Calculations on a surface Ti atom (bonded to 4 N, and to N of the adsorbate; 0.2 Å below the adsorbate-free surface's top heavy atom; one of 2 alike) beside adsorbed atomic N on pristine TiN (100) facet (adsorbate coverage of 0.86 per nm²) with r²SCAN ΔSCF on r²SCAN+rVV10 geometries (remark: its lab check passed, but had no case like this; a bond of the surface opens) yield a core-level Ti 2p3/2 binding-energy shift (relative to the substrate's own line) of -0.08 eV, an initial-state part of the Ti 2p3/2 shift (relative to the substrate's own line) of -0.04 eV and a final-state (screening) part of the Ti 2p3/2 shift (relative to the substrate's own line) of -0.04 eV.
Calculations on a surface Ti atom (bonded to 8 Si, and to Cl of the adsorbate; 0.1 Å above the adsorbate-free surface's top heavy atom) beside reacted ClF3 (split into Cl (on Ti) and 3 × F (on Ti)) on bare C54-phase TiSi₂(001) (adsorbate coverage of 0.64 per nm²) with RPBE ΔSCF on r²SCAN+rVV10 geometries (remark: its lab check passed, but had no case like this; the thin slab distorts; the surface is metastable, as it has a lower form; other products may be lower) yield a core-level Ti 2p3/2 binding-energy shift (relative to the substrate's own line) of 0.89 eV.